compound & space group & system & method & remark & result \\
\hline
KIn$_{2}$Bi$_{3}$(101) surface & P$\bar{4}$2$_{1}$m & - & RPBE & relaxed again to a volume 11% larger than its try's & adsorption energy of H by RPBE -0.01 eV; adsorption energy of OH by RPBE -0.22 eV; adsorption energy of H less that of OH by RPBE 0.21 eV \\
Li$_{2}$PdSn(111) surface & F$\bar{4}$3m & - & RPBE & - & adsorption energy of H by RPBE -0.23 eV \\
CsPaO3 & Pm-3m & - & r²SCAN & - & formation energy -3.30 eV per atom \\
Ba$_{7}$YbCu$_{16}$O$_{16}$ & I$\bar{4}$2m & - & r²SCANh & - & theoretical band gap 0.30 eV \\
Ag$_{2}$CdSiTeS$_{3}$(001) surface & Cm & - & r²SCAN+rVV10 & may be polar & surface energy 0.97 J/m² \\
RuSeS & P2$_{1}$3 & - & HSE & - & theoretical band gap 1.44 eV \\
ZnHfO$_{3}$ & R3c & - & r²SCAN & - & volume 11.5 Å³ per atom \\
Hf2AgN & Cmcm, #63 & neutral N vacancy (V_N) & r²SCAN & - & change of the net moment by a vacancy 0.00 μB \\
Al$_{31}$VO$_{48}$ & R3 & - & HSE & - & theoretical band gap 3.54 eV \\
LaNi2Si2 & I4/mmm & - & r²SCAN & - & bulk modulus 124 GPa \\
K$_{3}$SbSe$_{3}$ & P2$_{1}$3 & - & r²SCAN+rVV10 & - & density 3.45 g/cm³; energy above competing phases -93 meV/atom; cohesive energy 3.08 eV/atom \\
CuZn$_{2}$AlSe$_{4}$ & I$\bar{4}$2m & - & HSE & - & magnetic moment 0.00 μB per atom \\
Ni2Ru & C2/m & - & r²SCAN & - & bulk modulus 245 GPa \\
GaIr$_{2}$O$_{6}$ & P321 & - & r²SCAN & the magnetic order is undecided & largest atomic moment 0.54 μB; magnetisation 0.00 T; size of the spin polarisation at Fermi level 0.00 %; lead of parallel spins over the best other order -2 meV per magnetic atom \\
NiAsO$_{3}$ & P1 & - & HSE & - & magnetic moment 0.00 μB per atom \\
CaPtGa & Pnma & - & r²SCAN & - & formation energy -0.99 eV per atom \\